Calculated properties

TaV2C2 (space group R-3m), dilute Zr solute
functional: r²SCAN
ΔH_sol(Zr on Ta site): -0.57 eV
heat of solution of zirconium on the tantalum sublattice at the solubility limit: 0.40 eV
relaxation volume of Zr on the Ta site: 2.8 Å3

tetragonal tantalum metal (space group P4_2/mnm), dilute Zr solute
functional: r²SCAN
ΔH_sol(Zr on Ta site): 0.28 eV
heat of solution of zirconium on the tantalum sublattice at the solubility limit: 0.28 eV
relaxation volume of Zr on the Ta site: 3.9 Å3